Calculated properties

With hybrid DFT (HSE06), we obtain for a (110) thin film of Ba2ZnIn (about 14 Å thick, with Y for the outermost Ba) a calculated band-gap energy of 0.0 eV.
Calculations on IrAg2Zn8 (space group Immm) with DFT (r2SCAN) yield a calculated band-gap energy of 0.0 eV.
With sX-LDA, we obtain for Cd2AlIn3O8 (space group R-3m) a calculated band-gap energy of 2.5 eV.
Calculations on the (100) surface plane of ZrPd6Au2 (space group C2/m) (4.2 Å film) with HISS yield a calculated band-gap energy of 0.0 eV.
Experiment gives bulk Sb2Se1.5Te1.5 (alloy) an optical gap of 0.09 eV (optical properties). Calculations on the (001) surface of Sb4Se3Te3 (space group Immm) (10.8 Å film) with DFT (r2SCAN) yield a calculated band-gap energy of 0.0 eV.
Calculations on an ultrathin sheet of Sr2CaI6 (space group C2/m) (1 layer) with vdW-DF2 yield a calculated band-gap energy of 4.2 eV.
Calculations on a (10-10) film of Y6GaAs2 (about 14 Å thick (on the ordered crystal's own axes), with Sc for the outermost Y) with hybrid DFT (HSE06) yield a calculated band-gap energy of 0.0 eV.
With BEEF-vdW, we obtain for the (010) surface plane of CuInGa3 (space group P2_1/m) (3.9 Å film) a calculated band-gap energy of 0.0 eV.